Computed values

| Crystal | Space group | Case | Theory | net spin magnetization integrated over the cell [μ_B] | Largest on-site spin moment [μ_B] |
|---|---|---|---|---|---|
| ordered Ga0.125Al0.875As | Amm2 | neutral vacant arsenic site (site 3 of 5), supercell size: 64 atoms | DFT-r2SCAN | 1 | 0.085 |